First-principles data

ZnSiN₂ (space group R-3m, rhombohedral) by GGA-PBEsol → unit-cell edge length a 2.821 Å, lattice parameter c 14.90 Å, mass per unit volume 5.894 g/cm³, average nearest-neighbor distance ⟨d_NN⟩ 1.986 Å, mean interatomic distance between silicon and its 6 nearest neighbouring atoms 1.916 Å
alpha-LiAlO₂ (space group R-3m, rhombohedral), (11-20)-oriented surface, 7.0 Å thick by GGA-PBE → electron affinity χ 2.4 eV
β-Si₃N₄, (0001)-oriented surface, 5.9 Å thick by GGA-PBEsol → IP 6.2 eV
In₂Ga₆P₆AsSb (space group Cm, monoclinic) by GGA-PBE → mean interatomic distance between indium and its 4 nearest neighbouring atoms 2.571 Å, mean interatomic distance between gallium and its 4 nearest neighbouring atoms 2.460 Å
CoCu (space group P-6m2, hexagonal) by PET-OMat-S (machine-learned potential) → Voigt–Reuss–Hill shear modulus 65.43 GPa, VRH Young's modulus 174.1 GPa, elastic stiffness coefficient c11 290.5 GPa, elastic stiffness coefficient c12 159.5 GPa, elastic stiffness coefficient c13 88.21 GPa, elastic stiffness coefficient c33 295.2 GPa
In₅AlN₆ (space group P3m1, trigonal) by GGA-PBEsol → computed gap between the highest occupied and lowest unoccupied levels 0.033 eV
Ca₃Au (space group Pnma, orthorhombic), (1 0 0)-oriented surface, 3.9 Å thick by GGA-PBEsol → workfunction 2.7 eV
MgO (space group I4/mmm, tetragonal), N replacing O (NO), 1-in-27 doping, with +0.8% equibiaxial strain parallel to (001) by MACE-MPA-0+D3(BJ) (machine-learned potential) → energy of substitution 5.0 eV
ZrTiSi₄ (space group F222, orthorhombic), W replacing Ti (WTi), x_W = 16.7% by r²SCAN → unit-cell edge length a 4.942 Å, unit-cell parameter b 8.471 Å, lattice parameter c 8.743 Å, mean dopant-site bond length (CN = 10) 2.748 Å, lattice volume change on a per-atom basis -0.680 %
BaSi (space group Cmcm, orthorhombic), (0 0 1)-oriented surface, 8.3 Å thick by GGA-PBE → average nearest-neighbor distance ⟨d_NN⟩ 2.887 Å, height difference between the highest and lowest nuclei in the film 6.829 Å, minimum atomic pair distance r_min 2.389 Å
In₂TeSe (space group P6₃mc, hexagonal), 2D sheet, 3L by LDA (remark: doubtful) → electron affinity χ 4.7 eV
MgCdZn₂S₄ (space group Amm2, orthorhombic), neutral vacancy on the Cd sublattice (VCd), pure-element reservoirs, 32-atom supercell by LAK (remark: doubtful: it includes the strain energy of another functional's geometry) → defect formation enthalpy ΔH_f 4.4 eV